Compound; Space group; Functional; Result; experiment
AgAuO2; #12; r2SCAN+rVV10; "density 10.01 g/cm³; cohesive energy 3.37 eV/atom"; -
RbPd2Ge2; I4/mmm; r2SCAN; "density 6.03 g/cm³; energy above competing phases 62 meV/atom; cohesive energy 3.70 eV/atom; states at Fermi level 0.43 per eV per atom"; -
VCr4Ge3; #140; LDA; "density 8.15 g/cm³; states at Fermi level 0.98 per eV per atom"; -
defect chalcopyrite HgAl2Te4; -; vdW-DF3-opt2; "density 5.63 g/cm³; energy above competing phases -29 meV/atom"; density 5.81 g/cm³ (defect chalcopyrite, structure assignment uncertain)
YZrSb; #139; r2SCAN+rVV10; "density 6.65 g/cm³; energy above competing phases 14 meV/atom; cohesive energy 5.33 eV/atom; states at Fermi level 0.93 per eV per atom"; -
rock-salt yttrium monoxide; -; r2SCAN+rVV10; "density 6.37 g/cm³; energy above competing phases 195 meV/atom; cohesive energy 6.67 eV/atom; states at Fermi level 0.38 per eV per atom"; -
LuCl3; Cmcm; r2SCAN+rVV10; "density 5.11 g/cm³; cohesive energy 4.73 eV/atom"; LuCl3 (C2/m): density 3.98 g/cm³ (given as specific gravity)
MgGaAlO4; Imma; r2SCAN; "density 4.43 g/cm³; energy above competing phases 34 meV/atom; cohesive energy 5.59 eV/atom"; -
CsNaWO4; #82; r2SCAN; "density 4.25 g/cm³; energy above competing phases 31 meV/atom; cohesive energy 5.33 eV/atom"; -
Heusler Cu2MnIn; -; r2SCAN; "density 8.39 g/cm³; cohesive energy 3.41 eV/atom; states at Fermi level 0.34 per eV per atom"; density 8.24 g/cm³ (Heusler)
CuSc2PTe2; #160; r2SCAN+rVV10; "density 5.29 g/cm³; energy above competing phases 94 meV/atom; cohesive energy 4.63 eV/atom; states at Fermi level 0.17 per eV per atom"; -
OsRhPt7Au; #6; r2SCAN; "density 20.21 g/cm³; energy above competing phases 76 meV/atom; cohesive energy 5.58 eV/atom; states at Fermi level 1.13 per eV per atom"; -